Relaxed structures from a DFT study of interstitial O near the interface of amorphous Al2O3 on amorphous InGa3Zn2O8

They can include metastable forms and reference structures, such as a clean host or a free molecule. Learned potentials proposed many of the starting structures, and made any amorphous part.

A periodic cell (Al52Ga30In10O159Zn20), relaxed in HSE06:
271
Lattice="11 0 0 0 11 0 0 0 25.3497" pbc="T T T"
Ga 8.37 3.936 0.232
O 7.871 9.361 0.225
O 0.278 9.904 0.282
In 2.527 3.898 0.41
Zn 7.546 0.306 0.696
Zn 3.593 0.678 0.67
O 5.62 7.192 0.718
Ga 5.54 5.235 0.945
Ga 9.585 9.078 0.932
Ga 3.436 7.334 0.979
O 3.685 5.468 1.116
O 8.951 5.49 1.145
O 5.792 3.177 1.201
In 10.977 6.191 1.228
O 1.512 7.718 1.173
O 8.97 2.855 1.612
O 0.339 0.997 1.746
O 2.972 2.301 1.668
Zn 10.918 2.882 1.663
O 3.277 10.122 1.741
Zn 1.435 9.691 1.895
O 8.982 10.537 2.146
O 6.282 0.337 2.177
O 0.745 4.484 2.327
O 9.878 7.791 2.331
Ga 6.038 2.076 2.611
O 3.932 7.819 2.741
O 5.989 5.5 2.779
Zn 8.308 6.388 2.782
Ga 10.287 0.381 3.142
O 7.257 7.986 3.101
Zn 8.666 3.626 3.313
Ga 5.616 7.281 3.292
Ga 2.82 2.007 3.449
Ga 3.846 9.873 3.452
In 7.29 9.996 3.462
O 0.369 9.835 3.599
O 4.648 2.519 3.854
Zn 4.782 4.554 3.903
O 0.958 6.735 3.887
O 7.259 2.394 3.962
Ga 10.71 8.075 3.968
O 2.854 0.348 4.134
Ga 1.261 4.826 4.062
O 9.977 1.823 4.295
O 8.675 5.208 4.319
Zn 2.818 7.131 4.289
O 5.423 9.754 4.371
O 1.746 2.952 4.553
O 3.103 5.199 4.641
O 2.969 8.91 5.011
O 8.615 10.639 4.963
O 5.138 7.207 5.12
Zn 1.604 10.314 5.126
Ga 8.286 1.475 5.247
Ga 5.481 2.412 5.56
O 5.897 4.225 5.621
O 10.031 7.996 5.644
O 0.514 4.695 5.799
Zn 10.662 2.925 5.859
Ga 4.644 8.845 5.948
O 6.636 1.125 6.166
In 7.787 4.96 6.226
Zn 4.808 5.849 6.384
O 8.736 2.83 6.518
In 2.426 3.833 6.481
Zn 10.733 6.308 6.605
O 4.02 2.408 6.707
In 9.064 9.518 6.711
O 0.579 10.267 6.71
O 4.539 10.436 6.967
O 7.056 9.115 7.229
O 0.917 2.477 7.433
O 9.178 5.683 7.487
O 1.299 7.039 7.521
Ga 6.305 10.777 7.461
O 6.292 5.999 7.646
Zn 1.445 0.614 7.746
O 3.619 5.05 7.681
O 4.218 8.034 7.74
Ga 0.828 8.736 7.803
O 8.758 0.212 8.108
Ga 4.394 1.889 8.419
In 7.998 2.212 8.503
O 10.079 8.831 8.488
Zn 2.9 6.681 8.638
Ga 3.834 9.761 8.613
O 6.081 1.178 8.723
O 3.095 0.699 8.845
In 6.143 7.786 8.819
Ga 5.395 4.799 8.91
O 2.035 9.437 8.95
O 7.074 3.982 9.066
Ga 0.311 2.73 9.199
Zn 8.725 5.149 9.272
O 5.486 9.731 9.539
O 9.604 3.211 9.558
O 4.418 3.268 9.628
O 0.204 0.846 9.659
O 1.552 3.922 9.842
Ga 9.535 10.929 9.803
O 4.746 6.272 9.875
Ga 9.476 7.883 9.939
O 7.777 7.194 9.978
Zn 1.88 0.002 10.332
O 10.118 6.24 10.366
Zn 6.245 0.259 10.576
O 8.184 1.014 10.589
O 2.227 6.841 10.742
Ga 3.015 3.265 10.808
O 9.725 9.457 11.003
In 0.728 5.356 11.229
O 2.946 9.795 11.353
O 2.382 1.677 11.491
Ga 4.066 6.299 11.618
In 9.142 2.592 11.705
Zn 7.792 6.309 11.815
Ga 2.161 8.31 11.959
O 5.29 1.01 12.097
O 10.973 3.526 12.093
O 3.415 4.562 12.051
O 5.806 7.976 12.101
O 8.201 4.45 12.171
O 5.854 6.517 12.345
Zn 3.639 0.155 12.533
O 10.276 1.048 12.829
Ga 1.048 1.519 12.815
Ga 9.82 9.1 12.865
O 3.37 7.398 13.028
O 8.426 7.863 13.012
O 0.576 8.313 12.996
O 0.65 5.64 13.322
O 1.953 0.045 13.539
Ga 6.203 1.778 13.467
Ga 6.756 8.524 13.6
O 8.042 2.094 13.662
O 6.005 3.616 13.687
Zn 4.171 4.167 13.758
Al 0.145 4.052 13.86
Al 7.824 4.063 13.855
O 6.681 10.303 13.899
O 1.364 2.779 14.055
Al 0.72 7.059 14.296
O 9.708 10.029 14.448
Ga 9.449 0.952 14.608
O 9.536 4.017 14.615
O 7.512 5.604 14.797
Al 3.74 7.507 14.813
O 4.228 5.732 15.024
O 5.816 7.672 15.051
O 3.402 9.311 15.1
O 5.547 1.424 15.22
Al 2.043 10.491 15.177
O 2.097 6.823 15.317
O 10.342 7.305 15.331
O 3.319 3.465 15.522
Al 6.527 10.959 15.49
Al 5.904 5.838 15.61
Al 8.779 6.521 15.73
Al 1.512 2.528 15.831
O 10.577 1.922 15.904
O 0.847 4.306 15.888
Al 2.557 5.145 15.869
Al 9.984 9.018 15.948
O 8.151 0.405 16.017
O 2.346 0.978 16.065
O 8.304 8.251 16.103
O 0.708 9.679 16.055
Al 4.819 2.766 16.208
Al 9.878 3.595 16.394
O 5.862 4.182 16.498
O 5.771 9.818 16.557
Al 4.108 9.36 16.742
Al 6.639 8.242 16.753
O 9.061 5.221 16.937
O 8.174 2.918 16.992
O 4.125 7.649 17.013
O 6.76 6.417 17.164
Al 7.39 4.471 17.359
Al 8.087 1.274 17.55
O 2.659 5.316 17.615
O 2.961 10.215 17.643
O 4.392 2 17.699
O 1.642 2.595 17.782
Al 1.208 9.648 17.785
Al 2.78 1.051 17.925
Al 2.946 6.988 18.146
O 10.291 9.152 18.133
O 10.431 3.509 18.208
O 1.496 7.982 18.241
O 6.633 0.65 18.339
Al 1.283 4.363 18.351
O 9.478 0.872 18.546
Al 0.041 1.842 18.547
O 6.939 8.561 18.482
O 1.003 0.243 18.592
O 0.224 5.765 18.607
Al 7.351 6.861 18.942
Al 9.565 5.098 18.955
Al 10.851 7.47 18.967
O 7.603 4.828 19.083
O 9.096 6.9 19.089
Al 5.232 1.584 19.229
Al 6.476 10.087 19.403
Al 9.568 10.284 19.363
O 4.817 9.383 19.65
O 3.498 0.95 19.678
O 3.562 6.817 19.773
O 6.07 2.939 20.141
O 1.982 4.271 20.077
O 6.061 6.468 20.101
O 8.068 10.11 20.229
O 0.59 1.925 20.258
Al 1.091 0.178 20.485
Al 6.245 4.728 20.531
O 5.823 0.493 20.631
Al 5.005 7.859 20.631
O 2.197 9.761 20.598
O 9.876 4.728 20.678
O 0.281 7.524 20.687
Al 3.871 10.486 20.68
Al 3.041 5.52 20.823
O 10.546 10.351 20.788
Al 1.411 3.06 21.255
O 4.464 4.62 21.396
Al 6.675 1.845 21.488
Al 0.138 5.85 21.532
Al 1.822 8.17 21.537
O 6.344 8.63 21.596
O 1.894 6.27 21.925
O 3.688 8.216 21.881
Al 7.712 9.596 21.89
O 8.35 2.366 21.982
O 7.281 4.897 22.037
Al 8.971 4.24 22.152
O 1.109 0.424 22.279
O 2.782 2.469 22.264
O 0.5 3.999 22.397
O 4.011 10.947 22.481
Al 10.727 10.197 22.598
Al 4.23 3.407 22.666
O 9.195 9.073 22.717
O 5.718 2.471 22.85
O 9.875 6.05 22.768
O 7.206 0.115 22.853
Al 2.58 0.84 23.047
O 0.912 8.847 23.041
Al 6.66 5.779 23.448
O 5.093 6.414 23.433
Al 8.535 1.375 23.465
Al 9.333 7.491 23.545
Al 4.299 7.93 23.481
Al 5.475 10.818 23.513
O 10.036 0.489 23.875
O 9.326 3.788 23.95
O 7.664 7.124 24.031
Al 0.091 3.977 24.071
O 5.47 9.159 24.14
O 4.116 3.494 24.424
O 2.968 8.036 24.634
O 2.154 0.564 24.696
Al 5.771 2.594 24.77
O 6.699 4.595 24.834
Al 1.133 8.404 24.781
O 5.174 0.869 24.895
O 7.59 1.914 24.869
O 0.978 5.158 25.007
O 10.347 7.715 24.986
O 0.559 2.603 25.075
Al 6.656 8.197 25.058
Al 0.445 0.76 25.228

A periodic cell (Al52Ga30In10O159Zn20, charge -1, net moment 1 μB), relaxed in HSE06:
271
Lattice="11 0 0 0 11 0 0 0 25.3497" pbc="T T T"
Ga 8.356 3.926 0.226
O 7.847 9.348 0.227
O 0.271 9.889 0.279
In 2.529 3.877 0.404
Zn 7.505 0.296 0.69
Zn 3.596 0.635 0.667
O 5.592 7.183 0.714
Ga 9.57 9.07 0.919
Ga 5.53 5.235 0.967
Ga 3.441 7.323 1.004
O 3.673 5.45 1.121
O 8.939 5.474 1.15
O 5.782 3.17 1.2
In 10.966 6.179 1.233
O 1.502 7.701 1.182
O 8.963 2.835 1.596
Zn 10.909 2.861 1.642
O 0.329 0.978 1.738
O 2.97 2.267 1.657
O 3.285 10.066 1.737
Zn 1.431 9.669 1.889
O 8.961 10.524 2.137
O 6.258 0.33 2.196
O 0.725 4.46 2.318
O 9.851 7.785 2.313
Ga 6.017 2.079 2.619
O 5.959 5.499 2.811
Zn 8.278 6.363 2.776
O 3.917 7.772 2.796
Ga 10.268 0.366 3.13
O 7.237 7.951 3.134
Zn 8.68 3.595 3.304
Ga 2.815 1.987 3.442
Ga 5.597 7.266 3.414
Ga 3.847 9.805 3.458
In 7.271 9.968 3.454
O 0.359 9.821 3.583
O 4.628 2.525 3.861
O 0.906 6.714 3.882
O 7.244 2.404 3.956
Zn 4.751 4.568 3.951
Ga 10.674 8.069 3.953
O 2.892 0.316 4.111
Ga 1.224 4.79 4.056
O 9.939 1.807 4.278
O 8.653 5.18 4.308
Zn 2.754 7.102 4.351
O 5.419 9.639 4.378
O 1.722 2.908 4.545
O 3.045 5.175 4.628
O 8.589 10.624 4.949
O 2.964 8.878 5.05
Zn 1.614 10.318 5.093
Ga 8.239 1.451 5.236
O 5.13 7.122 5.238
Ga 5.433 2.399 5.574
O 9.952 7.985 5.607
O 5.863 4.21 5.66
O 0.44 4.647 5.769
Zn 10.645 2.852 5.853
Ga 4.633 8.778 6.013
O 6.572 1.071 6.11
In 7.772 4.907 6.208
O 8.692 2.788 6.523
In 2.358 3.824 6.497
Zn 4.76 5.786 6.563
Zn 10.684 6.293 6.558
O 0.563 10.323 6.641
O 3.991 2.409 6.735
In 9.005 9.489 6.698
O 4.512 10.373 7.005
O 7.002 9.08 7.208
O 1.26 7.103 7.348
O 0.907 2.403 7.398
O 9.149 5.638 7.463
Ga 6.284 10.755 7.451
Zn 1.55 0.561 7.735
O 3.399 5.1 7.701
Ga 0.821 8.784 7.701
O 6.269 5.866 7.787
O 4.213 7.964 7.868
O 8.745 0.183 8.079
Ga 4.422 1.902 8.441
In 8.038 2.168 8.53
O 10.107 8.896 8.457
O 6.105 1.167 8.703
Zn 2.711 6.671 8.665
Ga 3.852 9.727 8.685
O 2.017 9.531 8.837
O 3.144 0.719 8.904
In 6.142 7.734 8.904
Ga 0.351 2.666 9.176
Ga 5.614 4.753 9.191
O 7.231 3.912 9.316
Zn 8.858 5.118 9.301
O 9.661 3.155 9.555
O 4.484 3.282 9.647
O 5.513 9.698 9.581
O 0.221 0.817 9.676
O 1.551 3.9 9.763
Ga 9.573 10.875 9.757
O 7.906 7.298 9.884
Ga 9.637 7.881 9.915
O 5.001 6.153 10.185
O 10.243 6.212 10.247
Zn 1.868 10.978 10.347
O 2.001 6.972 10.521
Zn 6.301 0.208 10.602
O 8.232 0.968 10.573
Ga 3.018 3.323 10.752
O 9.882 9.459 10.99
In 0.84 5.356 11.227
O 2.945 9.757 11.325
O 2.373 1.73 11.471
In 9.086 2.653 11.67
Zn 7.855 6.512 11.728
O 3.172 4.708 11.949
Ga 2.263 8.182 11.884
O 5.245 0.921 12.04
Ga 4.676 6.191 12.035
O 0.042 3.455 12.107
O 8.495 4.736 12.056
O 6.15 7.377 12.197
Zn 3.558 0.163 12.494
Ga 0.979 1.659 12.748
Ga 9.956 9.109 12.861
O 10.172 1.199 13
O 3.513 7.365 12.993
O 8.602 7.898 12.999
O 0.69 8.305 13.019
O 5.812 5.068 13.204
O 7.634 2.598 13.284
O 0.617 5.657 13.335
Ga 5.978 1.872 13.396
O 1.843 0.133 13.491
Ga 6.844 8.365 13.567
Zn 3.213 3.957 13.715
Al 8.054 4.311 13.69
O 6.785 10.141 13.785
Al 0.157 4.075 13.89
O 4.915 3.233 13.972
O 1.482 2.866 14.051
Al 0.654 7.078 14.337
O 9.859 9.995 14.48
O 9.564 3.872 14.584
Ga 9.723 0.839 14.779
O 7.668 5.676 14.753
Al 3.698 7.5 14.833
Al 5.82 5.616 15.008
O 4.034 5.721 15.041
O 5.78 7.536 14.99
O 3.382 9.345 15.041
Al 2.023 10.53 15.116
O 5.677 1.302 15.18
Al 6.65 10.861 15.341
O 2.025 6.915 15.365
O 10.315 7.309 15.437
O 3.146 3.53 15.78
O 8.239 0.461 15.916
Al 1.558 2.588 15.905
Al 4.835 2.813 15.917
O 0.759 4.344 15.886
Al 8.695 6.606 15.901
O 2.382 1.007 16.015
O 10.703 1.922 15.998
Al 2.516 5.237 15.963
Al 10.001 9.009 16.029
O 8.252 8.363 16.072
O 0.742 9.728 16.078
O 5.948 4.215 16.225
Al 9.919 3.629 16.409
O 5.81 9.785 16.433
Al 6.552 8.154 16.697
Al 4.131 9.437 16.661
O 9.131 5.214 16.945
O 8.202 2.956 16.983
O 4.136 7.733 17.016
O 6.976 6.424 17.139
Al 7.374 4.546 17.251
Al 8.094 1.305 17.485
O 4.506 2.061 17.543
O 3.023 10.282 17.629
O 2.605 5.404 17.695
Al 2.905 1.137 17.843
O 1.673 2.598 17.826
Al 1.283 9.698 17.777
O 10.258 9.149 18.079
O 10.47 3.517 18.233
Al 2.974 7.067 18.172
O 6.67 0.633 18.278
O 1.511 8.044 18.281
Al 1.276 4.38 18.413
O 6.879 8.558 18.433
O 9.472 0.877 18.505
Al 0.063 1.833 18.532
O 0.979 0.225 18.614
O 0.22 5.786 18.661
Al 9.546 5.105 18.935
Al 7.362 6.886 18.907
O 7.594 4.827 19.034
Al 10.854 7.497 18.966
Al 5.301 1.635 19.11
O 9.102 6.925 19.096
Al 6.484 10.093 19.334
Al 9.566 10.291 19.326
O 3.588 1.025 19.58
O 4.839 9.402 19.679
O 3.578 6.848 19.796
O 6.09 2.964 20.102
O 1.986 4.273 20.109
O 6.077 6.488 20.084
O 8.062 10.069 20.193
O 0.584 1.923 20.262
Al 1.065 0.177 20.484
Al 6.281 4.748 20.485
O 5.85 0.522 20.576
O 2.244 9.826 20.609
Al 3.921 10.584 20.628
O 9.861 4.742 20.668
O 0.286 7.575 20.688
Al 5.015 7.876 20.65
Al 3.048 5.534 20.828
O 10.526 10.344 20.777
Al 1.397 3.056 21.264
Al 6.668 1.874 21.449
O 4.468 4.624 21.389
Al 0.123 5.882 21.497
Al 1.841 8.197 21.533
O 6.341 8.602 21.654
O 1.876 6.276 21.912
O 3.68 8.201 21.903
Al 7.709 9.583 21.865
O 8.345 2.359 21.98
O 7.285 4.895 22.026
Al 8.982 4.243 22.149
O 1.083 0.424 22.286
O 2.774 2.457 22.258
O 0.467 3.98 22.397
O 4.029 10.977 22.454
Al 4.227 3.4 22.644
Al 10.713 10.185 22.591
O 9.188 9.063 22.71
O 7.205 0.09 22.847
O 5.717 2.468 22.831
O 9.873 6.059 22.752
Al 2.572 0.824 23.035
O 0.917 8.854 23.043
Al 6.652 5.765 23.441
O 5.087 6.4 23.445
Al 8.511 1.348 23.451
Al 9.319 7.484 23.54
Al 4.287 7.913 23.495
Al 5.476 10.804 23.5
O 10.017 0.472 23.876
O 9.316 3.805 23.954
O 7.656 7.106 24.042
Al 0.082 3.965 24.071
O 5.442 9.155 24.158
O 4.108 3.476 24.408
O 2.958 8.013 24.65
O 2.156 0.539 24.689
Al 5.762 2.591 24.76
O 6.684 4.584 24.837
Al 1.13 8.387 24.779
O 5.179 0.855 24.89
O 7.578 1.903 24.859
O 0.971 5.139 25.014
O 10.34 7.704 24.978
O 0.556 2.581 25.062
Al 6.634 8.182 25.053
Al 0.441 0.74 25.214

A periodic cell (Al52Ga30In10O159Zn20, charge -1, net moment 1 μB), relaxed in HSE06:
271
Lattice="11 0 0 0 11 0 0 0 25.3497" pbc="T T T"
Ga 8.366 3.932 0.227
O 7.861 9.348 0.226
O 0.279 9.893 0.285
In 2.539 3.882 0.399
Zn 7.519 0.296 0.687
Zn 3.6 0.647 0.667
O 5.612 7.185 0.723
Ga 9.579 9.071 0.923
Ga 5.54 5.237 0.958
Ga 3.444 7.326 1.003
O 3.682 5.455 1.118
O 8.941 5.485 1.145
O 5.79 3.172 1.2
In 10.969 6.184 1.224
O 1.509 7.705 1.18
O 8.967 2.845 1.603
Zn 10.916 2.873 1.648
O 0.331 0.986 1.743
O 2.97 2.278 1.661
O 3.281 10.092 1.752
Zn 1.433 9.671 1.899
O 8.968 10.526 2.14
O 6.265 0.332 2.183
O 0.721 4.478 2.327
O 9.86 7.784 2.319
Ga 6.019 2.076 2.616
O 5.963 5.497 2.806
Zn 8.285 6.366 2.778
O 3.922 7.79 2.786
Ga 10.272 0.372 3.133
O 7.243 7.958 3.141
Zn 8.671 3.589 3.316
Ga 2.806 1.995 3.446
Ga 5.6 7.267 3.386
Ga 3.841 9.836 3.472
In 7.273 9.977 3.452
O 0.355 9.823 3.594
O 4.628 2.517 3.858
Zn 4.753 4.559 3.937
O 0.928 6.734 3.899
O 7.237 2.389 3.969
Ga 10.676 8.068 3.965
O 2.857 0.33 4.129
Ga 1.232 4.815 4.061
O 9.936 1.809 4.285
O 8.652 5.18 4.31
Zn 2.78 7.123 4.353
O 5.42 9.696 4.383
O 1.72 2.933 4.543
O 3.061 5.191 4.633
O 8.582 10.624 4.959
O 2.975 8.902 5.056
Zn 1.596 10.305 5.117
O 5.129 7.164 5.213
Ga 8.242 1.452 5.258
Ga 5.448 2.399 5.569
O 5.865 4.216 5.647
O 9.952 7.977 5.621
Zn 10.645 2.877 5.843
O 0.454 4.668 5.782
Ga 4.658 8.825 6.01
O 6.59 1.098 6.164
In 7.766 4.928 6.213
O 8.704 2.802 6.53
In 2.366 3.837 6.499
Zn 4.755 5.811 6.507
Zn 10.685 6.292 6.595
O 3.989 2.423 6.716
In 8.994 9.479 6.697
O 0.525 10.301 6.663
O 4.543 10.416 7.015
O 6.99 9.068 7.216
O 0.897 2.411 7.392
O 1.242 7.106 7.412
O 9.137 5.651 7.48
Ga 6.319 10.768 7.521
Zn 1.507 0.564 7.733
O 3.435 5.113 7.695
O 6.257 5.907 7.74
O 4.203 8.011 7.849
Ga 0.781 8.781 7.762
O 8.65 0.172 8.083
Ga 4.404 1.911 8.419
In 8.005 2.202 8.53
O 10.052 8.914 8.511
O 6.083 1.205 8.742
Zn 2.75 6.694 8.674
Ga 3.842 9.764 8.671
O 3.116 0.736 8.883
In 6.128 7.761 8.883
O 2.003 9.543 8.857
Ga 5.537 4.785 9.11
Ga 0.315 2.677 9.158
O 7.168 3.952 9.276
Zn 8.797 5.154 9.326
O 9.631 3.172 9.557
O 4.444 3.302 9.618
O 5.517 9.752 9.576
O 0.171 0.812 9.654
O 1.518 3.91 9.75
Ga 9.522 10.852 9.751
O 7.835 7.198 9.933
Ga 9.545 7.862 9.96
O 4.894 6.221 10.066
O 10.247 6.225 10.226
Zn 1.849 0.012 10.338
Zn 6.265 0.285 10.644
O 8.216 0.982 10.578
O 2.05 6.967 10.565
Ga 2.985 3.318 10.726
O 9.76 9.439 11.022
In 0.817 5.369 11.225
O 2.924 9.795 11.33
O 2.359 1.725 11.447
In 9.129 2.627 11.659
Zn 7.604 6.425 11.803
O 3.181 4.679 11.943
Ga 4.437 6.31 11.87
Ga 2.163 8.257 11.893
O 5.947 7.694 12.039
O 5.221 1.08 12.082
O 0.074 3.46 12.122
O 8.501 4.7 12.061
Zn 3.579 0.188 12.499
Ga 1.001 1.651 12.758
O 5.862 5.632 12.863
Ga 9.829 9.047 12.884
O 10.203 1.19 12.995
O 3.4 7.415 12.986
O 8.452 7.842 13.018
O 0.599 8.305 13.016
O 7.74 2.545 13.344
O 0.667 5.668 13.335
Ga 6.005 2.014 13.437
O 1.866 0.127 13.494
Ga 6.728 8.425 13.565
Zn 3.374 3.948 13.716
Al 8.224 4.24 13.714
O 6.732 10.207 13.759
Al 0.271 4.077 13.903
O 1.578 2.852 14.033
O 5.237 3.57 14.054
Al 0.666 7.081 14.352
O 9.805 9.985 14.472
O 9.685 3.872 14.598
Ga 9.705 0.839 14.765
Al 5.758 5.357 14.761
O 7.611 5.502 14.771
Al 3.725 7.491 14.807
O 4.004 5.689 14.922
O 5.752 7.533 14.948
O 3.38 9.332 15.041
Al 2.022 10.511 15.114
O 5.608 1.36 15.163
Al 6.603 10.91 15.324
O 2.042 6.921 15.387
O 10.279 7.283 15.401
O 3.209 3.493 15.754
O 8.203 0.494 15.892
Al 1.604 2.565 15.895
O 0.835 4.33 15.863
Al 2.538 5.22 15.939
Al 8.63 6.581 15.889
O 2.385 0.973 16.032
O 10.721 1.909 15.985
Al 4.869 2.833 16.031
O 8.228 8.36 16.03
Al 9.973 8.983 16.004
O 0.725 9.704 16.053
Al 9.941 3.618 16.418
O 5.878 4.262 16.371
O 5.799 9.8 16.409
Al 6.52 8.136 16.661
Al 4.13 9.423 16.654
O 9.162 5.209 16.931
O 8.207 2.964 16.956
O 4.184 7.716 17.012
O 7.058 6.447 17.135
Al 7.379 4.568 17.245
Al 8.097 1.315 17.477
O 4.494 2.026 17.589
O 3.02 10.245 17.638
O 2.64 5.384 17.674
O 1.693 2.592 17.816
Al 1.268 9.676 17.757
Al 2.89 1.095 17.868
O 10.276 9.143 18.075
O 10.489 3.507 18.221
Al 3 7.052 18.156
O 6.677 0.641 18.277
O 1.527 8.023 18.261
Al 1.307 4.371 18.408
O 6.885 8.573 18.402
O 9.483 0.868 18.485
Al 0.077 1.825 18.517
O 1.002 0.22 18.597
O 0.244 5.771 18.657
Al 9.56 5.102 18.927
Al 7.394 6.915 18.891
O 7.626 4.821 19.032
Al 10.878 7.484 18.96
Al 5.299 1.623 19.142
O 9.13 6.927 19.101
Al 6.495 10.095 19.317
Al 9.572 10.284 19.319
O 3.578 0.999 19.61
O 4.858 9.398 19.687
O 3.594 6.84 19.786
O 6.099 2.965 20.107
O 2.009 4.263 20.105
O 6.104 6.492 20.061
O 0.601 1.917 20.247
O 8.069 10.057 20.186
Al 1.084 0.172 20.473
Al 6.315 4.752 20.466
O 5.868 0.523 20.582
Al 5.035 7.866 20.645
O 2.245 9.805 20.608
Al 3.92 10.554 20.643
O 9.88 4.738 20.663
O 0.304 7.569 20.682
Al 3.065 5.53 20.823
O 10.537 10.349 20.766
Al 1.41 3.048 21.258
O 4.487 4.631 21.391
Al 6.682 1.879 21.452
Al 0.136 5.879 21.49
Al 1.852 8.188 21.532
O 6.357 8.582 21.664
O 1.89 6.268 21.908
O 3.695 8.195 21.898
Al 7.716 9.578 21.862
O 8.36 2.358 21.981
O 7.303 4.899 22.019
Al 8.999 4.245 22.146
O 1.1 0.423 22.275
O 2.789 2.459 22.257
O 0.476 3.968 22.394
O 4.037 10.967 22.459
Al 4.242 3.405 22.642
Al 10.727 10.187 22.582
O 9.89 6.061 22.747
O 9.202 9.064 22.702
O 7.216 0.085 22.849
O 5.73 2.469 22.834
Al 2.583 0.826 23.033
O 0.927 8.853 23.041
Al 6.666 5.765 23.435
Al 8.523 1.343 23.45
O 5.101 6.403 23.459
Al 9.333 7.485 23.535
Al 4.302 7.917 23.493
Al 5.488 10.806 23.505
O 10.032 0.472 23.871
O 9.326 3.812 23.955
O 7.672 7.105 24.039
Al 0.092 3.964 24.069
O 5.455 9.157 24.161
O 4.119 3.482 24.407
O 2.97 8.021 24.649
O 2.161 0.545 24.687
Al 5.774 2.594 24.759
O 6.694 4.582 24.831
Al 1.139 8.395 24.779
O 5.183 0.861 24.889
O 7.591 1.901 24.858
O 0.981 5.141 25.011
O 10.35 7.708 24.977
O 0.56 2.585 25.068
Al 6.649 8.18 25.052
Al 0.447 0.744 25.218
